Computed values

With HSE06-D3(BJ)//r2SCAN+rVV10, we obtain for the etch step *Al + *NH + HF(g) + HF(g) → *Al-F + *NH-H + HF(g) (HF splitting its H-F bond over Al and NH, with a second HF as the proton's relay) on NH₂/H-terminated AlN(101̄0) (one NH₂ per surface Al, one H per surface N) (0.93 nm² cell) (remark: not checked against measurements; a higher saddle may lie on the way; other bonds change too; the saddle covers only a later part of the step; the saddle covers only part of the step) a ΔE‡_rev (adsorbed products → TS) of 0.05 eV.
With HSE06 on r2SCAN geometries, we obtain for an In atom (bonded to 6 O at 2.07 to 2.36 Å) in amorphous In-Ga oxide (In:Ga = 3:1) (defect-free, quenched sample 8) (remark: such values missed their lab check, which had only other elements; a learned potential made the glass) a ¹¹⁵In quadrupolar coupling constant C_Q of 263 MHz.
With r2SCAN, we obtain for an extra O atom in amorphous Ru72B28 (in one cell, at the most stable site, with nearby atoms Ru 2.02, Ru 2.06, Ru 2.08, Ru 2.24 Å away) (remark: a most stable site has a host atom moved to another place, and a lower one may have been missed; a learned potential made the glass) a lowest of the three O vibrational frequencies with host atoms fixed of 338 cm^-1, a second-highest of the three vibrational frequencies of O in the frozen host of 440 cm^-1 and a highest of the three local vibrational mode (LVM) frequencies of O in the frozen host of 501 cm^-1.
Calculations on cadmium-doped 4H-SiC (P6_3mc) containing 1.3×10²¹ cm⁻³ of substitutional Cd_C (2.78% of that sublattice) (periodic array of neutral dopants, site beside 4 Si (hexagonal), at the undoped r2SCAN lattice, site symmetry 3m, no spin-orbit coupling) with HSE06 on r2SCAN geometries (remark: not checked against measurements; another form is close in energy, and other methods may prefer it) yield a calculated E_g(doped) − E_g(undoped), taken between host-like band edges of 0.265 eV.
Calculations on zirconia in Pca2₁, orthorhombic (polar orthorhombic structure, axes b < c < a, in shear on (110) along [001], other stresses relaxed) with RPBE (remark: the same calculation in r2SCAN missed its lab check; the functionals may not fail in the same way; the crystal gives way abruptly) yield a theoretical shear strength at the first true-stress peak of 1.69 GPa.
Calculations on H₃O⁺-mediated Si–N hydrolysis in the SiN_x cluster model SiF₃-NHSiH₃ in aqueous acid (2 further explicit waters, etchant at 1 mol/L, associative path) with DLPNO-CCSD(T)/CBS//B3LYP-D4 plus ωB97M-V/SMD solvation (remark: this method missed its lab check; ωB97M-V's Si-N barriers are far below those from measured etch rates) yield an activation free energy at 25 °C (largest rise from the reactants or any earlier minimum) of 55.6 kJ/mol and a log10 of the reaction rate per bond in 1/s from the Eyring equation at 25 °C with 1 M etchant of 3.0.
With LC-ωPBE-D3(BJ)/SMD//B3LYP-D4 with no outer waters, we obtain for the aqueous equilibrium [Ba(H2O)9]²⁺ + Cl⁻ ⇌ [BaCl(H2O)7]⁺ + 2 H2O (remark: the same calculation in ωB97M-V/SMD missed its lab check; the method's mean absolute error on like measurements is 10.4 log units) a log10 of the stability constant at 25 °C of 5.9.
With r2SCAN+rVV10, we obtain for a SrTiO₃-based perovskite alloy with 2 Na on the Sr sublattice and 2 Ta on the Ti sublattice per 8 formula units (one quasi-random cell, stress-free, space group Cm) (remark: not checked against measurements) a mean sodium–ligand distance of 2.710 angstrom, a smallest nearest-neighbor distance around Na of 2.453 angstrom, an effective coordination number (ECN) of sodium of 10.3, a maximum displacement d_max of Na from its ideal site of 0.16 angstrom, a mean strontium–ligand distance of 2.701 angstrom and a smallest nearest-neighbor distance around Sr of 2.550 angstrom.
With G0W0@ωB97X-D3(BJ)//ωB97X-D3(BJ), we obtain for gaseous SbCl3(NMe3) (name: trichloro(trimethylamine)antimony) (remark: not checked against measurements) a binding energy of occupied level 2, counted from the highest, with levels of like energy grouped of 10.7 eV, a binding energy of occupied level 3, counted from the highest, with levels of like energy grouped of 10.8 eV, a binding energy of occupied level 4, counted from the highest, with levels of like energy grouped of 11.3 eV, a binding energy of occupied level 5, counted from the highest, with levels of like energy grouped of 11.7 eV, a binding energy of occupied level 6, counted from the highest, with levels of like energy grouped of 12.6 eV and a binding energy of occupied level 7, counted from the highest, with levels of like energy grouped of 13.1 eV.
With DD-r2SCAN, we obtain for O-site As in corundum (alumina) (net spin 0 μB at charge +5 and 1 μB at charge +4) (remark: it has rearranged away from the named sites; an unsure charge correction; such values missed their lab check) a luminescence band width at 0 K for capture of an electron by the defect with charge +5 of 0.73 eV and a full width at half maximum of the emission band at 0 K for hole capture at charge +4 of 0.71 eV.
With rev-vdW-DF2//r2SCAN+rVV10, we obtain for the etch step *GaBr2 + HBr(g) → *GaBr2-Br + H (on 1 As), where Br is shared with In (HBr splitting its H-Br bond; once the site has reacted with 2 HBr) on clean In₀.₅Ga₀.₅As(110) surface (1.46 nm² cell) (remark: not checked against measurements; the alloy is an ordered stand-in) an adsorption energy ΔE_ads of the unreacted species (more negative = more strongly bound) of -0.42 eV and a product energy relative to the separated reactants of -0.76 eV.
With HSE06, we obtain for a Si atom (bonded to 3 Si at 2.34 to 2.37 Å; 2.2 Å from the defect's centre; 3.3 Å into the Si from the interface) at a Si vacancy (charge 0; 2.1 Å into the Si from the interface) in a stack of SiO2 on Si(001) under 1.5% biaxial compression (remark: one small model of the interface) an IAO atomic charge of silicon in the electronic ground state of -0.28 e.
Calculations on Sb-site Si in ordered AlSb₀.₁₂₅As₀.₈₇₅ in F4̄3m, cubic (an ordered alloy, with the pure elements as reservoirs) with r2SCAN with HSE06 band edges (remark: not checked against measurements) yield a formation energy with the Fermi level at midgap of 1.04 eV and an energetically most favorable charge state, Fermi level halfway between VBM and CBM of -1 e.
Calculations on an isolated Ti adatom on Ti(0001) biaxially compressed by 3% with transition-state theory on r2SCAN+rVV10 (remark: not checked against measurements; the clean slab's structure differs between functionals; the prefactor is assumed, and may be tenfold off) yield a per-path rate constant for hopping in the lowest-barrier direction at 25 °C of 7.2e+08 s⁻¹, a per-path rate constant for hopping in the lowest-barrier direction at 100 °C of 5.5e+09 s⁻¹, a per-path rate constant for hopping in the lowest-barrier direction at 250 °C of 6.2e+10 s⁻¹ and a per-path rate constant for hopping in the lowest-barrier direction at 400 °C of 2.5e+11 s⁻¹.
With PBE0-D3(BJ)/SMD//B3LYP-D4, we obtain for the aqueous Si(OH)₂F-OSi(OH)₃ + HF reaction (Si–O cleavage, SiO₂ cluster model) (2 further explicit waters, etchant at 1 mol/L, associative path) (remark: this method missed its lab check) a ΔG of the product complex vs. separated reactants (25 °C) of 8.6 kJ/mol.
With r2SCAN+rVV10, we obtain for the ligand transfer F* + B(OCH3)3 → OCH3* + BF(OCH3)2, which hands OCH3 to a top La atom (originally bonded to 9 F) on (0001)-oriented LaF₃ surface (1.33 nm² cell) (remark: this method missed its lab check on barriers; a higher saddle may lie on the way; a lower path may exist; the saddle covers only a later part of the step) an E_a from the adsorbed state of 1.20 eV and a saddle-point energy relative to the separated reactants of -0.03 eV.
Calculations on gaseous VPhCl3 (name: trichloro(phenyl)vanadium) with binary-encounter-Bethe (BEB) theory on Hartree-Fock orbitals with an ωB97M-V threshold (remark: not checked against measurements) yield a σ_ion (total, electron impact, 70 eV) of 23.4 Å², a σ_ion (total, electron impact, 100 eV) of 22.9 Å², a σ_ion (total, electron impact, 200 eV) of 18.3 Å², a σ_ion (total, electron impact, 500 eV) of 10.8 Å² and a σ_ion (total, electron impact, 1000 eV) of 6.57 Å².
With r2SCAN, we obtain for polar orthorhombic (Pca21) Hf0.5Zr0.5O2 with Y on 12.5% of the cation sites and W on 6.25% of the cation sites (stress-free, one quasi-random Hf13Zr13Y4W2O64 cell, uniform polarization reversal with oxygen crossing the cation planes, through Pbcm) (remark: the same calculation in r2SCAN+rVV10 missed its lab check; real films switch at far lower fields) a theoretical intrinsic coercivity from the steepest slope of the polarization-reversal path, forward of 18.3 MV/cm and an intrinsic coercive field from max. dE/dP along the path, backward switching of 20.1 MV/cm.
Calculations on Co at an interstitial site in magnesium aluminate spinel (with the pure elements as reservoirs) with rev-vdW-DF2 with HSE06 band edges (remark: a lower state may be missing; not checked against measurements) yield a formation energy with the Fermi level at midgap of 5.57 eV and an energetically most favorable charge state, Fermi level halfway between VBM and CBM of 2 e.
Calculations on the band of the C-C stretch of CH3 bonded to C (mixed with the N-C stretch of CH2 bonded to C and N; 3 modes per cell) at the reacting site after the step Hf(NEtMe)4 → Hf(NEtMe)3* + NEtMe* on bare α-quartz SiO₂(0001) surface, dangling bonds closed by siloxane bridges (1.4 nm² cell) with r2SCAN+rVV10 (remark: the product may have lower forms) yield an average length of the stretching bonds of 1.527 angstrom, a longitudinal Cartesian force constant between the bonded atoms of 17.3 eV/Å² and a contribution of the assigned motion to the band of 30 %.
Calculations on wurtzite Zn₀.₆₇Mg₀.₃₃O with indium substituted on 8.33% of cation sites and a compensating cation-vacancy concentration of 4.17% of cation sites (stress-free, one quasi-random Zn26Mg16In4O48 cell, uniform polarization reversal through the layered hexagonal structure) with HSE06 on r2SCAN+rVV10 geometries (remark: not checked against measurements) yield a polarization reversal barrier of 13.2 meV per formula unit.
With rev-vdW-DF2, we obtain for H2O adsorbed on Ru/Si-terminated CsCl-type RuSi(110) precovered with 13.4 O per nm² (0.97 nm² cell) (remark: the surface itself rearranges; the layer has a lower arrangement that the search missed; may include a further rebuilding of the surface) a d(O_ads–Si_surf), shortest of 1.89 angstrom and a d_O–H of the adsorbed species of 0.98 angstrom.
Calculations on Zn segregated at the Σ9 (221)[11̄0] symmetric tilt grain boundary in fcc Rh (one solute atom per 0.87 nm²) with r2SCAN (remark: not checked against measurements; the host has moments that may be an artifact) yield a ΔE_seg,FS from substitutional bulk Rh, solute in as-cleaved position, negative if bound of -0.52 eV.
Calculations on the etch step (*NH)2(*O)Si(OH) + HF(g) + H2O(g) → (*NH)2SiF(OH) + *OH + H2O(g) (HF breaking the Si-O back bond, with H2O as the proton's relay) on amorphous Si₂N₂O with 1.7 × 10¹⁴ NH₂/cm², 3.4 × 10¹⁴ OH/cm² and 3.4 × 10¹⁴ NH/cm² (at the Si that starts bonded to O at 1.62, O at 1.66, N at 1.70 and N at 1.73 Å, whose 1.66 Å bond breaks, 1.18 nm² cell) with r2SCAN+rVV10 (remark: its edge-sharing tetrahedra may be unusually reactive; one patch of a glass that a learned potential made; one site of one small amorphous model; the surface is metastable, as it has a lower form) yield a ZPE(separated products) − ZPE(separated reactants) of 0.09 eV.
With r2SCAN, we obtain for vacancy-mediated migration of Co in zirconium disilicide in Cmcm, orthorhombic (on Si's site, paired with a vacancy of Si, axes c < a < b) (remark: this method missed its lab check) an activation energy of diffusion at a fixed vacancy concentration of 1.08 eV.
With r2SCAN+rVV10//rev-vdW-DF2, we obtain for the reaction SiHCl3* → SiHCl2* + Cl* on Si-terminated PtSi(011) (axes b < a < c) precovered with 3.8 CH3 per nm² (1.58 nm² cell) (remark: the same calculation in rev-vdW-DF2 missed its lab check on clean surfaces' barriers; the saddle is mainly another motion than the bond's breaking) an E_a from the adsorbed reactant of 0.50 eV, a reverse barrier referenced to the products adsorbed separately of 2.14 eV and a transition-state energy relative to the gas-phase reactant of -0.01 eV.
With optB86b-vdW on r2SCAN geometries, we obtain for Si-site Be in tantalum disilicide in P6₂22, hexagonal (rich limits set by the pure elements or spontaneous vacancies, ignoring other compounds) (remark: not checked against measurements) a heat of solution of bulk beryllium at the Ta-rich limit of -0.24 eV and a heat of solution of bulk beryllium at the Si-rich limit of 0.44 eV.
With HSE06, we obtain for Fe at an interstitial site in zinc oxide (charge +2, 4 unpaired electrons) a nearest-neighbor Fe–Zn distance of 2.48 angstrom, a bond-stretching force constant k between Fe and its nearest Zn neighbor of 5.1 eV/Å², a distance from Fe to each of its 2nd to 3rd closest Zn neighbors of 2.57 angstrom and a bond-stretching force constant between iron and each of its 2nd to 3rd closest zinc atoms of 4.3 eV/Å².
With r2SCAN + harmonic transition-state theory, we obtain for a Si dangling bond with three Si back-bonds in the near-interface region of Si(001) covered by Al₂O₃ (0.9 Å into the Si from interface 1, the upper (001) face of Si against Al2O3, total charge 0, reaction: Si-H + NH3 → Si-NH2 + H2) (remark: one path at one site in one model; an end point may not be fully relaxed; more than one step, with one saddle converged; only H's modes are counted; no tunnelling; not checked against measurements) a kinetic isotope effect on the reverse rate constant, k_H/k_D, at 125 °C of 2.2 and a kinetic isotope effect on the reverse rate constant, k_H/k_D, at 400 °C of 2.1.
With LDA, we obtain for ZrO₂ (polar orthorhombic, No. 29) doped with La on 6.25% of cation sites and F on 3.12% of anion sites (stress-free, one quasi-random Zr30La2O62F2 cell, lowest unconstrained path found for polarization reversal in 32 formula units) (remark: not checked against measurements; its saddle is one of uniform reversal) a polarization reversal barrier of 30.0 meV per formula unit.
With HSE06 + transition-state theory with a kT/h prefactor, we obtain for a dangling bond of As3≡Ga• type near the GaAs(110)/HfO₂ interface (1.0 Å into the GaAs from interface 1, the upper (110) face of GaAs against HfO2, total charge 0, reaction: Ga• + H2O → Ga-OH + H) (remark: one path at one site in one model; the released atom ends up bonded, not free; may include a change elsewhere in the stack; not checked against measurements) a decadic logarithm of the ZPVE-corrected rate constant of the reverse reaction in s⁻¹ at 125 °C of -2.1 and a decadic logarithm of the ZPVE-corrected rate constant of the reverse reaction in s⁻¹ at 400 °C of 4.3.
Calculations on the reactant complex (RC) for ZrF₄ + CH₃CH(CH₃)OH → Zr(CH₃CH(CH₃)O)F₃ + HF (protolysis, gas phase) (singlet) with ωB97X-D3(BJ) yield a hydrogen–fluorine distance for the bond that the reaction forms of 2.36 angstrom and a bond order (Mayer) of the H–F bond formed on going from reactants to products of 0.00.